GaIrSc in Pnma, element: Sc by DFT-PBE -> field gradient Vzz at Sc 1.45 10²¹ V/m², asymmetry η of the gradient at Sc 0.30, quadrupole coupling of ⁴⁵Sc 7.70 MHz, frequency of ⁴⁵Sc's highest NQR line 1.64 MHz